{"formula": "GaF3(01-12) with one added GaF3 unit", "case": "reaction Ga* + 3 F* + 2 CH4(g) → GaF(CH3)2(g) + 2 HF(g) at the added Ga atom (originally bonded to 6 F), 2.01 nm² cell", "xc": "RPBE//r2SCAN+rVV10", "remark": "r2SCAN+rVV10 missed its lab check on which materials etch", "overall reaction energy per atom removed [eV]": 2.46}
{"formula": "fluorinated β-Ga2O3(010), with 11.6 F per nm²", "case": "reaction Ga* + 3 F* + 2 SiI4(g) → Ga vacancy + GaFI2(g) + 2 SiFI3(g) at a top Ga atom (originally bonded to 3 F and 2 O), 1.37 nm² cell", "xc": "rev-vdW-DF2//r2SCAN+rVV10", "remark": "r2SCAN+rVV10 missed its lab check on which materials etch; the surface is metastable, as it has a lower form", "overall reaction energy per atom removed [eV]": 1.79}
{"formula": "wurtzite-type ZnO(10-10), clean surface", "case": "reaction Zn* + 2 HCl(g) + 2 N2H4(g) → Zn vacancy holding 2 H + ZnCl2(N2H4)2(g) at a top Zn atom (originally bonded to 3 O), surface unit cell of 1.34 nm²", "xc": "rev-vdW-DF2//r2SCAN+rVV10", "remark": "not checked against measurements; the last uptake includes an O atom's return to its site", "overall reaction energy per atom removed [eV]": -3.07}
{"formula": "bulk HfF4 crystal", "sg": "C2/c", "case": "etch reaction HfF4(s) + 3 HCOOH(g) → HfF(HCOO)3(g) + 3 HF(g)", "xc": "RPBE//r2SCAN+rVV10", "remark": "only r2SCAN+rVV10 has a lab check's verdict", "overall reaction energy per atom removed [eV]": 1.67}
{"formula": "bulk AgCl crystal", "sg": "Fm-3m", "case": "etch reaction AgCl(s) + Hacac(g) → Ag(acac)(g) + HCl(g)", "xc": "r2SCAN+rVV10", "overall reaction energy per atom removed [eV]": 3.19}
{"formula": "ZnF2(110)", "case": "reaction Zn* + 2 F* + 2 HCOOH(g) → Zn vacancy + Zn(HCOO)2(g) + 2 HF(g) at a top Zn atom (originally bonded to 5 F), surface unit cell of 1.65 nm²", "xc": "ωB97M-V//r2SCAN+rVV10", "remark": "r2SCAN+rVV10 missed its lab check on which materials etch", "overall reaction energy per atom removed [eV]": 3.34}
{"formula": "bulk LaF3 crystal", "sg": "P-3c1", "case": "etch reaction LaF3(s) + 3 HCOOH(g) → La(HCOO)3(g) + 3 HF(g)", "xc": "rev-vdW-DF2//r2SCAN+rVV10", "remark": "only r2SCAN+rVV10 has a lab check's verdict", "overall reaction energy per atom removed [eV]": 3.89}
{"formula": "bare anatase TiO2(101)", "case": "reaction Ti* + 4 Hacac(g) → Ti vacancy holding 4 H + Ti(acac)4(g) at a top Ti atom (originally bonded to 5 O), 1.55 nm² cell", "xc": "RPBE//r2SCAN+rVV10", "remark": "r2SCAN+rVV10 missed its lab check on which materials etch", "overall reaction energy per atom removed [eV]": 1.09}